| compound | space group | functional | remark | result |
|---|---|---|---|---|
| monoclinic GaLa₂N₃ | C2/c | r2SCAN with HSE06 band edges | - | p-type doping limit above the VBM 0.94 eV |
| anatase (TiO₂) | - | r2SCAN with HSE06 band edges | - | p-type doping limit above the VBM 1.74 eV; n-type doping limit (E_CBM − EF) -0.94 eV |
| hexagonal LaSeF | P6₃/mmc | r2SCAN with HSE06 band edges | - | p-type doping limit above the VBM 0.84 eV; n-type doping limit (E_CBM − EF) -1.02 eV |
| Ca(OH)Cl | P63mc | r2SCAN with HSE06 band edges | only lower bounds | p-type doping limit above the VBM 1.22 eV; n-type doping limit (E_CBM − EF) 1.92 eV |
| monoclinic LaSb₃Te₆ | P2₁/m | r2SCAN+rVV10 with HSE06 band edges | - | p-type doping limit above the VBM -0.20 eV; n-type doping limit (E_CBM − EF) 0.31 eV |
| orthorhombic AlGa₂N₃ | Imm2 | r2SCAN with HSE06 band edges | - | p-type doping limit above the VBM 0.23 eV; n-type doping limit (E_CBM − EF) -0.95 eV |
| RbBe2P3O10 | C2/c | r2SCAN with HSE06 band edges | only lower bounds | p-type doping limit above the VBM 0.50 eV |
| ZnAs2 | P43212 | r2SCAN with HSE06 band edges | only lower bounds | p-type doping limit above the VBM -0.28 eV; n-type doping limit (E_CBM − EF) -0.07 eV |
| Zn2Si2AsP3 | C2 | r2SCAN with HSE06 band edges | - | p-type doping limit above the VBM -0.08 eV; n-type doping limit (E_CBM − EF) 0.14 eV |
| BaTe3 | P-421m | r2SCAN+rVV10 with HSE06 band edges | - | p-type doping limit above the VBM -0.14 eV; n-type doping limit (E_CBM − EF) 0.25 eV |
| cubic Mg₂GeO₄ | Fd3̄m | r2SCAN with HSE06 band edges | - | p-type doping limit above the VBM 1.38 eV; n-type doping limit (E_CBM − EF) 0.12 eV |
| orthorhombic TiGeO₄ | Cmmm | r2SCAN with HSE06 band edges | only lower bounds | p-type doping limit above the VBM 0.99 eV; n-type doping limit (E_CBM − EF) -0.61 eV |
| HgInAsSe | R3m | r2SCAN+rVV10 with HSE06 band edges | - | p-type doping limit above the VBM 0.76 eV; n-type doping limit (E_CBM − EF) -0.61 eV |
| Cu2CdGeTe4 | I-42m | r2SCAN+rVV10 with HSE06 band edges | - | p-type doping limit above the VBM -0.11 eV; n-type doping limit (E_CBM − EF) 0.23 eV |
| monoclinic Li₃BN₂ | - | r2SCAN with HSE06 band edges | - | p-type doping limit above the VBM 1.37 eV; n-type doping limit (E_CBM − EF) 0.87 eV |
| CuAlSeS | I212121 | r2SCAN with HSE06 band edges | - | p-type doping limit above the VBM -0.13 eV; n-type doping limit (E_CBM − EF) 1.21 eV |
| HgP2 | P43212 | r2SCAN with HSE06 band edges | - | p-type doping limit above the VBM -0.27 eV; n-type doping limit (E_CBM − EF) 0.41 eV |
| orthorhombic TiLa₂O₅ | Pnma | r2SCAN with HSE06 band edges | only lower bounds | p-type doping limit above the VBM 1.68 eV; n-type doping limit (E_CBM − EF) 0.29 eV |
| rhombohedral CaSrTeSe | R3m | r2SCAN+rVV10 with HSE06 band edges | - | p-type doping limit above the VBM -0.53 eV; n-type doping limit (E_CBM − EF) -1.21 eV |
| Cd4TeSe3 | Pmm2 | r2SCAN+rVV10 with HSE06 band edges | - | p-type doping limit above the VBM -0.19 eV; n-type doping limit (E_CBM − EF) -0.76 eV |
| monoclinic Bi₂Sr₂O₂S₃ | C2/m | r2SCAN with HSE06 band edges | - | p-type doping limit above the VBM 0.85 eV; n-type doping limit (E_CBM − EF) 0.30 eV |
| CdAl4Sb4S | R3m | r2SCAN+rVV10 with HSE06 band edges | - | p-type doping limit above the VBM 0.04 eV; n-type doping limit (E_CBM − EF) 0.53 eV |
| hexagonal CaAs | P6̄2m | r2SCAN+rVV10 with HSE06 band edges | - | p-type doping limit above the VBM -0.85 eV; n-type doping limit (E_CBM − EF) -0.35 eV |
| CdIn4As4S | R3m | r2SCAN+rVV10 with HSE06 band edges | - | p-type doping limit above the VBM -0.01 eV; n-type doping limit (E_CBM − EF) -0.58 eV |